Simulation summary

hybrid DFT (HSE06) predicts that N on As's site next to interstitial H in zinc-blende GaAs (F-43m) (charge 0, spin 1/2, about C3v symmetry, nucleus: As with 4 Ga at 2.45 to 2.48 Å, 8.4 Å from the atom with the most spin, mean of 6 alike) (remark: the isotropic part lacks core polarization; in a test radical the isotropic part was over 25% off the all-electron value) has a ⁷⁵As isotropic hfcc of 3.59 MHz and an axial hyperfine interaction parameter b for ⁷⁵As (where A∥ = a + 2b) of 0.31 MHz.